HSE06 predicts that K₃ScZr₂S₆ (space group C2/m) has a calculated Eg of 0.00 eV.